| Crystal | System | Method | Remark | Maximum of the total ionization cross section σ_ion(E) for electron collisions [Å²] | Electron energy at the peak of the ionisation cross section [eV] |
|---|---|---|---|---|---|
| gaseous Al(SiH3)Cl | name: chloro(silyl)aluminium | binary-encounter-Bethe (BEB) theory on Hartree-Fock orbitals with an ωB97M-V threshold | not checked against measurements | 11.2 | 58 |
| gaseous Hf(OMe)4(NHMe2) | name: (dimethylamine)tetramethoxohafnium | binary-encounter-Bethe (BEB) theory on Hartree-Fock orbitals with an ωB97M-V threshold | not checked against measurements; Hartree-Fock's electronic state may differ from DFT's | 29.8 | 82 |